DFT results

## gas-phase dissociation Si(NH2)(OMe)⁺ → Si(NH2) + OCH3⁺ (rearranged)
ωB97M-V//ωB97X-D3(BJ) results
remark: not checked against measurements
dissociation energy at 0 K: 3.41 eV

## tetragonal perovskite BTO, Ga_Ba center, in the growth that favours it most, with chemical potentials relative to the elements of 0 eV for Ga and -3.34 eV for Ba
r²SCAN with HSE06 band edges results
remark: the perfect host is probably unstable at 0 K; not checked against measurements
formation energy at the VBM for charge state +1: -0.80 eV
formation energy at the VBM for charge state -1: 4.70 eV
energy of defect formation with the Fermi level at the gap centre: 0.86 eV

## amorphous SiO2 with 4.1 OH/nm², bis(cyclopentadienyl)dihydridomolybdenum adsorbed on a full inhibitor layer of bis(dimethylamino)dimethylsilane (bound by SiMe2(NMe2)2 + H* → SiC4H12N* + C2H7N; 2.1 per nm²), less one molecule per cell,, 1.45 nm² cell, gas at 10 Pa
transition-state theory on ωB97M-V//r²SCAN+rVV10 results
remark: not checked against measurements; one patch of a glass that a learned potential made; the reference layer relaxed to a lower form; the slab has a lower form; with estimated vibrations
base-10 logarithm of the equilibrium fractional coverage of the intact adsorbate at 250 °C, without reactions: -5.5

## orthorhombic (oIII, Pca2_1) HfO2 with 3.12% of its oxygen sites left vacant without charge compensation, clamped to the polar phase's (111) plane at -2% biaxial strain, in its own lowest orientation, Hf32O62 cell
DFT (LDA) results
remark: not checked against measurements
ΔE vs. polar Pca21 film: -0.1 meV per formula unit

## Nd-doped zinc-blende GaN (33.3% of cations replaced), stress-free, one quasi-random Ga32Nd16N48 cell
r²SCAN+rVV10 results
remark: not checked against measurements
a: 4.794 Å

## dissociative ionization of gas-phase SiH3Br by electron impact to give SiH2Br⁺ + H + 2e⁻
B2GP-PLYP-D3(BJ)//ωB97X-D3(BJ) results
remark: not checked against measurements
Eth (thermochemical, 0 K): 11.50 eV

## electron-impact ion-pair formation from gas-phase WCl6 giving WCl5⁺ and Cl⁻
CCSD(T)//ωB97X-D3(BJ) results
remark: not checked against measurements; some of this molecule's thresholds have a large triples correction
Eth (thermochemical, 0 K): 7.16 eV

## freestanding ZrO2 membrane with (001) faces and 6 cation layers, derived from the polar oIII polymorph (Pca2_1), polar axis c, with 1 × (O²⁻ added on the positive face and O²⁻ taken off on the negative face) per 27 Å² cell, faces named by its polarization as cut
r²SCAN+rVV10 results
remark: not checked against measurements; the film left that phase as it relaxed, and what it became depends on the search; rough, as the bare film leaves this phase
ΔE per added surface charge pair vs. the bare slab (ΔE < 0 is favorable): 0.073 eV

## diamond-cubic germanium, Re_Ge center, charge -1, no free-carrier scattering
PBEsol (partly with r²SCAN force constants) + T-matrix and Boltzmann transport results
remark: the same calculation in r2SCAN missed its lab check on dopants that give free carriers; the host's gap nearly or wholly closes in this functional
lattice thermal conductivity at 300 K for a defect concentration of 1 × 10¹⁷ cm⁻³: 49.8 W/m-K
kL (300 K, defect conc. 1e18 cm⁻³): 49.3 W/m-K
κL at 300 K with 1 × 10¹⁹ defects/cm³: 45.0 W/m-K
κL at 300 K with 1 × 10²⁰ defects/cm³: 31.2 W/m-K
κph (T = 300 K, n_def = 1 × 10²¹ cm⁻³): 13.8 W/m-K

## non-crystalline InGaZnO4, Zn atom (bonded to 5 O; 3.94 Å from the defect) at an O vacancy (charge 0; the missing O was bonded to 2 In and 1 Zn; nearest metals In at 1.8 Å, In at 1.8 Å, Zn at 2.9 Å, Zn at 3.4 Å and Ga at 3.6 Å)
DFT-r2SCAN results
remark: such values missed their lab check; a learned potential made the glass
C_Q(⁶⁷Zn): -18.4 MHz
EFG asymmetry parameter η: 0.77

## bare Mo(110) substrate, ordered monolayer of the sulfonic acid C12H26O3S (R-SO3H → RSO3* + ½ H2, R = dodecyl)
r²SCAN+rVV10 on rev-vdW-DF2 geometries results
remark: not checked against measurements; a small difference, which magnifies errors
reaction energy ΔEr per molecule inserted into the monolayer (from 3.58 to 4.09 molecules/nm², negative if downhill): -4.0 eV
reaction energy ΔEr per molecule inserted into the monolayer (from 4.09 to 4.77 molecules/nm², negative if downhill): -4.2 eV

## ionizing electron–MoCl5(NH2) collision producing MoCl5 + NH2⁺ + 2e in the gas phase
PBE0-D3(BJ)//ωB97X-D3(BJ) results
remark: not checked against measurements
Eth (thermochemical, 0 K): 12.47 eV

## interstitial hydrogen near the interface between Si3N4 and Si(001), 0.5 Å into the Si from interface 1, bonded to 1 N at charge +1, bonded to 1 Si at charge -1
DFT-HSE06 results
remark: one site in one model; one charge is only metastable; the H stays a proton, with its electrons on the stack's own atoms; its depth differs with its charge; this method missed its lab check
Fermi energy relative to the Si VBM at which charge states +1 and 0 are equally stable: 1.19 eV
depth of the (+1/0) transition level below the Si conduction band edge: -0.06 eV
ε(+1/0) − E_VBM, a-Si3N4: 2.70 eV
EC − Et (+1/0, a-Si3N4): 1.75 eV

## 3C-silicon carbide [F-43m], v_Si-v_C pair, 3C polytype, charge +1, spin 3/2, about C3v symmetry, nucleus: C with 4 Si at 1.88 to 1.89 Å, 2.92 Å from the atom with the most spin, mean of 3 alike
PBEsol on HSE06 geometries results
remark: a state with opposed spins is lower; not HSE06's ground state
carbon-13 contact hyperfine coupling: 5.12 MHz
anisotropic ¹³C HFC A_aniso (A∥ = A_iso + 2A_aniso): 1.73 MHz
local spin population from Voronoi analysis: 0.048 electrons

## decomposition of chemisorbed or physisorbed AlClI2 to surface-bound AlI2 and Cl on Al/Rh-terminated RhAl(110)
RPBE//rev-vdW-DF2 results
remark: this method puts whole depositions too far uphill; a pose with a barely broken bond is lower
ΔrE for separately adsorbed species: -0.01 eV

## Cr-doped zinc-blende AlN (41.7% of cations replaced), stress-free, one quasi-random Al28Cr20N48 cell
r²SCAN+rVV10 results
remark: an electronic state is unsure
volume per cation: 21.44 Å³
total spin moment of the supercell, FM-initialized: 58 μB

## the aqueous conversion of [SnCl(OH)4(H2O)]⁻ (octahedral, singlet) to [SnCl(OH)4]⁻ (trigonal bipyramidal, singlet), balanced by liquid water
r²SCAN-D4/SMD//B3LYP-D4 with no outer waters results
remark: not checked against measurements
ΔG°(25 °C): -4.2 kJ mol⁻¹

## an extra Li atom in amorphous Nb2O5, Fermi level at mid-gap
DD-PBE0 on r²SCAN geometries results
remark: not checked against measurements; a learned potential made the glass
thermodynamically stable charge state: 1 e

## otherwise H-covered Si(110), reaction SnH4(g) → SnH3* + H* (dissociative adsorption) at two bonded surface atoms (bare Si and bare Si), 1.25 nm² cell
r²SCAN+rVV10 results
remark: not checked against measurements
energy of adsorption before reaction, with negative values for bound states: -0.61 eV
E(product) − E(separated reactants): -2.70 eV

## glassy HfAl2O5, reaction Al-O + H2O → Al-OH + H-O of one molecule with one Al-O bond, at one 1.73 Å bond picked for a low transition state and for a low product, with the attacked Al bonded to 4 O, and the leaving O to 3 Al at angles of 116° and 125° to the bond, before the molecule comes
r²SCAN+rVV10 results
remark: a learned potential made the glass
atoms-in-molecules (AIM) charge on the Al undergoing attack: 2.48 e
atoms-in-molecules (AIM) net charge of the leaving oxygen: -1.66 e

## rutile TiO2 with 1 Sn for Ti in 8 formula units, (101) film clamped to the lattice of MoO2, space group P1
DD-PBE0 on r²SCAN+rVV10 geometries results
remark: not checked against measurements; for one orientation of the dopants
computed energy gap: 3.51 eV

## mitrofanovite Pt3Te4, r2SCAN structure
LAK + Boltzmann transport with a constant mean free path results
remark: the same calculation in r2SCAN missed its lab check; without dispersion, so weakly bound layers or chains may lie too far apart; so anisotropic that a polycrystal's value can lie far from the mean
Hall carrier density at 295 K from the absolute value of the average Hall coefficient: 1.33 ×10²² cm⁻³
Hall mobility per nm of mean free path at 295 K: 2.10 cm2/V·s

## AlMo3 [Pm-3n], F bound to the Al vacancy, F next to 5 Mo, including the vacancy's formation, F taken from HF with release of H2, removed Al referred to the pure element
PBEsol on rescaled r²SCAN geometries results
remark: not checked against measurements
solution energy without ZPE correction: 5.22 eV
ZPE-corrected solution energy (ZPE from r2SCAN): 5.17 eV

## zinc-blende SiGe [F-43m], Ta on Si's site, an ordered alloy, in its lowest form at each charge
DFT-HSE06 results
remark: not checked against measurements
trap level Et − Ev (+/0): 0.09 eV
pressure coefficient of the energy separation from the VBM up to the (+1/0) level: 89 meV/GPa
d(EC − ET)/dp, +1/0 level: -107 meV/GPa